r2SCAN+rVV10 run on RbYZnSe3 in Cmcm finished: hole mass along the a-axis = 0.26 m0, mh* along c = 2.4 m0, effective mass of holes in the b direction = 3.1 m0
r²SCAN run on Al3RhScY2Si2 in Amm2 finished: aluminum 3p occupation number per atom = 2.2, occupied Al 3p band center relative to the Fermi level = -3.60 eV, silicon 3p occupation number per atom = 3.1, occupied Si 3p band center relative to the Fermi level = -3.12 eV
HSE run on Rb2NiPt2S4 in Fmmm finished: calculated band gap = 2.02 eV
r²SCAN run on strontium metavanadate in C222 finished: calculated Eg (direct) = 3.27 eV